DFT results

| Formula | Symmetry | observed | Functional | K_0 [GPa] |
|---|---|---|---|---|
| yttrium dialuminide (YAl2) | Fd-3m, cubic | bulk modulus 80 GPa | BEEF-vdW | 83 |